| formula | space group | case | theory | remark | E_form [eV] |
|---|---|---|---|---|---|
| Mo4S5SeTe2 | P3m1, No. 156 | neutral tellurium interstitial, 36-atom supercell, referenced to the pure elements | PET-OMat-S (machine-learned potential) | doubtful: it includes the strain energy of another functional's geometry | 2.91 |
| WMoSe4 | P-6m2 | neutral Mo vacancy, under +0.75% of biaxial strain in the (0001) plane, 24-atom cell, from the pure elements | r²SCAN+rVV10 | doubtful: it includes the strain energy of another functional's geometry | 5.59 |
| Sn2Ge5Si | P3m1, No. 156 | neutral hydrogen interstitial defect, 32-atom supercell, referenced to the pure elements | rev-vdW-DF2 | doubtful: it includes the strain energy of another functional's geometry | 1.26 |
| GeSi5 | Cm | neutral Si vacancy (site 4 of 10), 36-atom cell, Ge-rich | PBEsol | - | 3.34 |
| Ba3Ca | P6_3/mmc, No. 194 | neutral missing barium atom, Ca-rich case, periodic cell with 24 atoms | PBE | - | 1.05 |
| SnPtSSe3 | P3m1 | neutral Pt vacancy, 24-atom cell, from the pure elements | optB88-vdW | doubtful: it includes the strain energy of another functional's geometry | 2.98 |
| Cd2SeTe | P-4m2, No. 115 | neutral missing selenium atom, 32-atom supercell, referenced to the pure elements | PET-OMAD-S (machine-learned potential) | - | 2.67 |
| Zr4CN3 | Pm-3m, No. 221 | neutral missing zirconium atom (next to 2 C and 4 N), 32-atom supercell, referenced to the pure elements | PET-MAD-S 1.6 (machine-learned potential) | - | 4.49 |